[r²SCAN+D3(BJ)] ordered Hf0.6Zr0.4Se1.2Te0.8 (space group P3m1), Ta substituting for Zr (TaZr) (site 1 of 2), 1-in-6 replacement: density of states within about 0.4 eV of the Fermi level = 0.252 states/eV per atom
[HSE06 hybrid DFT] IrGe4 (space group P3_121), Ti substituting for Ir (TiIr), 1-in-6 replacement: density of states within about 0.4 eV of the Fermi level = 0.254 states/eV per atom
[MS-PBEl] W4Ta7Mo5 (space group P-43m): density of states within about 0.4 eV of the Fermi level = 0.615 states/eV per atom, energy of mixing from WMo3 and WTa3 in the Fm-3m structure = -120.6 meV/atom
[DFT-LDA] ordered Zr0.5Ti1.5CoNiGe2 (space group Pm): density of states within about 0.4 eV of the Fermi level = 0.758 states/eV per atom
[HISS] B11 TiAg (space group P4/nmm), Na substituting for Ti (NaTi), 1-in-16 replacement: density of states within about 0.4 eV of the Fermi level = 0.335 states/eV per atom
[HSEsol] ordered SnSe0.5S0.5Te (space group Pm): density of states within about 0.4 eV of the Fermi level = 0.174 states/eV per atom
[AM05] CeNiSb2 (space group P4/nmm): density of states within about 0.4 eV of the Fermi level = 2.611 states/eV per atom
[DFT (PBEsol)] Ta4Mn5NbNi2 (space group C2/m): density of states within about 0.4 eV of the Fermi level = 1.077 states/eV per atom, shear modulus (Hill average) = 106.0 GPa, Young's modulus (Hill average) = 279.2 GPa, highest zone-centre vibration of the computed cell = 362.9 cm⁻¹, energy of mixing from Ta2Nb3Ni and Ta2Mn3Ni in the R-3m structure = 26.81 meV/atom, Poisson's ratio (Hill average) = 0.318
[DFT-LDA] Mg8In (space group I4/mmm): density of states within about 0.4 eV of the Fermi level = 0.367 states/eV per atom
[HSE06 hybrid DFT] PdAuSn4 (space group P4/mmm), Cd substituting for Sn, 6.25% Cd: density of states within about 0.4 eV of the Fermi level = 0.345 states/eV per atom
[r²SCAN+SOC] Ag4Cu (space group I4/mmm), neutral Cu on the Ag site (CuAg) (next to 8 Ag and 4 Cu), 25-atom simulation cell: density of states within about 0.4 eV of the Fermi level = 0.255 states/eV per atom
[DFT (PBEsol)] TaW5Mo3 (space group P-1), neutral vacancy on the Mo sublattice (VMo) (site 3 of 4), 36-atom simulation cell: density of states within about 0.4 eV of the Fermi level = 0.531 states/eV per atom
[DFT-LDA] 2H-niobium(IV) sulfide, Ga substituting for Nb (GaNb), 1-in-8 replacement (remark: doubtful: the cells may differ in a second way, such as a distortion that only some of them made, so their differences needn't come from the stated change): density of states within about 0.4 eV of the Fermi level = 0.646 states/eV per atom
[HSE06+D3(BJ)] Pt5Se8Te2 (space group P3m1), P substituting for Se (site 2 of 8), 1 in 32: density of states within about 0.4 eV of the Fermi level = 0.176 states/eV per atom
[DFT-LDA] Hf3Zr3FeBi2 (space group P-62m), Ta substituting for Zr (TaZr), dopant: Ta, 16.7%: density of states within about 0.4 eV of the Fermi level = 0.868 states/eV per atom
[HSEsol] ScZrCoZn (space group F-43m): density of states within about 0.4 eV of the Fermi level = 0.440 states/eV per atom
[OFR2] NbIr3 (space group R-3m): density of states within about 0.4 eV of the Fermi level = 0.426 states/eV per atom
[BEEF-vdW] Cu2Ni3Pd2 (space group Cm): density of states within about 0.4 eV of the Fermi level = 1.215 states/eV per atom, spin polarisation near the Fermi level = -51.50 %, largest spin moment on one atom = 0.643 μB
[DFT (PBEsol)] C15 PuIr2, Zr substituting for Pu (ZrPu), 1-in-8 replacement: density of states within about 0.4 eV of the Fermi level = 1.996 states/eV per atom, spin polarisation near the Fermi level = 67.05 %, net spin moment of the cell = 33.77 μB, largest spin moment on one atom = 4.749 μB
[r2SCAN meta-GGA] TaMo3Si2Ge6 (space group Pm), W substituting for Mo (WMo) (next to 5 Ge and 4 Si), 1-in-6 replacement: density of states within about 0.4 eV of the Fermi level = 0.210 states/eV per atom
[HSE06 hybrid DFT] ordered CaLaAg4Si3.5Ge0.5 (space group I4/mmm), closely spaced dopants: density of states within about 0.4 eV of the Fermi level = 0.229 states/eV per atom
[r2SCAN meta-GGA] ordered BaIn2.5Al1.5 (space group P-4m2): density of states within about 0.4 eV of the Fermi level = 0.260 states/eV per atom
[r²SCAN+rVV10] HfTi2N3 (space group P4/nmm), S substituting for N (SN) (next to 6 Ti), 1-in-24 replacement: density of states within about 0.4 eV of the Fermi level = 0.379 states/eV per atom
[HSE03] Zr4AuC2As (space group P-6m2), Mo substituting for Zr (MoZr) (site 2 of 2), 1-in-16 replacement: density of states within about 0.4 eV of the Fermi level = 0.445 states/eV per atom